Q: What does PBEsol + Landauer transport give for Ta guest atoms at the symmetric (11-21)[1-100] tilt boundary of hcp Ru (substituting for Ru, 1.19 solute atoms per nm²) (remark: the same calculation in r2SCAN missed its lab check on pure metals' clean boundaries; may not be converged)?
A: The specific resistance added to the clean boundary's is 0.060 fΩ m², the specific resistance is 0.457 fΩ m², the mean electron reflection probability is 41.6 % and the Landauer conductance per area is 0.9105 ×10¹⁵ S/m².

Q: What does PBEsol + Landauer transport give for Ag solute at the Σ9 (221)[1-10] STGB in bcc Mo (substituting for Mo, 1.12 solute atoms per nm²) (remark: the same calculation in r2SCAN missed its lab check on pure metals' clean boundaries; may not be converged)?
A: The specific resistance added to the clean boundary's is -0.002 fΩ m², the specific resistance is 0.844 fΩ m², the mean electron reflection probability is 51.1 % and the Landauer conductance per area is 0.6056 ×10¹⁵ S/m².

Task: estimate the r²SCAN + Landauer transport result for the H-containing symmetric tilt CSL boundary Σ13 (320)[001] in fcc-Cu (interstitial, 1.45 solute atoms per nm²) (remark: this method missed its lab check on pure metals' clean boundaries; may not be converged).
Answer: specific resistance added to the clean boundary's 0.019 fΩ m², specific resistance 0.136 fΩ m², mean electron reflection probability 13.7 % and Landauer conductance per area 1.006 ×10¹⁵ S/m²

Task: estimate the PBEsol + Landauer transport result for Cu substituting for Ru at the Σ3 (112)[1-10] symmetric tilt grain boundary in CsCl-type RuAl (1.15 solute atoms per nm²) (remark: the same calculation in r2SCAN missed its lab check on pure metals' clean boundaries; may not be converged).
Answer: specific resistance added to the clean boundary's 0.127 fΩ m², specific resistance 0.749 fΩ m², mean electron reflection probability 50.6 % and Landauer conductance per area 0.6750 ×10¹⁵ S/m²

Task: estimate the LDA + Landauer transport result for the Mn impurity in the coherent twin boundary (Σ3 [1-10](111) symmetric tilt) of FCC Rh (substituting for Rh, 5.33 solute atoms per nm²) (remark: the same calculation in r2SCAN missed its lab check on pure metals' clean boundaries; what a magnetic solute adds depends strongly on the functional; may not be converged).
Answer: specific resistance added to the clean boundary's 0.138 fΩ m², specific resistance 0.215 fΩ m², mean electron reflection probability 32.2 % and Landauer conductance per area 1.496 ×10¹⁵ S/m²

Q: What does r²SCAN + Landauer transport give for the B interstitial at the Σ5 (210)[001] symmetric tilt GB of CsCl-structured NiAl (1.36 solute atoms per nm²) (remark: this method missed its lab check on pure metals' clean boundaries; may not be converged)?
A: The specific resistance added to the clean boundary's is 0.001 fΩ m², the specific resistance is 0.818 fΩ m², the mean electron reflection probability is 45.4 % and the Landauer conductance per area is 0.5551 ×10¹⁵ S/m².